Calculated properties

formula & symmetry & case & theory & D(E) averaged from about 0.2 eV below to about 0.2 eV above E$_{F}$ [states/eV per atom] \\
\hline
PtCu2 & P21/m & (100) surface, 8.9 Å film & LDA & 0.476 \\